Calculations on the (131) surface of Lu2Hf3N6 (C2/m) with r2SCAN yield a valence band maximum below the vacuum level of 3.93 eV. Calculations on orthorhombic Sc<sub>2</sub>Hf<sub>2</sub>ZrSi<sub>3</sub>(101) surface (Cmcm) with r2SCAN yield a work function of 3.87 eV. Calculations on Ni3Pt11 (P2/m) with r2SCAN yield a cell volume per atom of 14.6 Å³ per atom. With r2SCAN+rVV10, we obtain for RbPb4(AsO4)3 (P63) a net magnetization of 0.00 μ_B/atom. Calculations on the V<sub>O</sub> (q = 0) defect in cubic BiCu<sub>3</sub>Ni<sub>4</sub>O<sub>12</sub> (Im-3) with r2SCAN+rVV10 yield a vacancy-induced Δμ<sub>tot</sub> of 0.00 Bohr magnetons. Calculations on monoclinic Ag<sub>16</sub>Cd<sub>7</sub>PtSi<sub>8</sub>Se<sub>24</sub>S<sub>8</sub> (Cm) with HSEsol yield a calculated E<sub>gap</sub> with SO coupling of 1.04 eV, a mass per unit volume of 5.54 g/cm3 and a formation energy with respect to competing phases of 52 meV/atom. With r2SCAN, we obtain for hexagonal Hf<sub>6</sub>Zr<sub>7</sub>AsN<sub>12</sub> (P-6m2) a mass per unit volume of 10.05 g/cm3, a formation energy with respect to competing phases of 49 meV/atom, a cohesive energy (E<sub>coh</sub>) of 7.19 eV atom⁻¹ and a total density of states (TDOS) at E<sub>F</sub> of 0.15 per eV per atom. With r2SCAN, we obtain for triclinic La<sub>6</sub>NpTa<sub>17</sub>O<sub>54</sub> (P-1) a maximum on-site magnetic moment of 1.73 Bohr magnetons, a spontaneous magnetization of 0.00 T and an energy advantage of parallel spin alignment over the best alternative arrangement of -2 meV per magnetic atom.